Simulation summary

Calculations on F⁻ production by DEA to gas-phase SiFClBr with SiClBr as the neutral fragment with B2GP-PLYP-D3(BJ)//ωB97X-D3(BJ) (remark: not checked against measurements) yield a 0 K thermochemical threshold energy of 1.29 eV.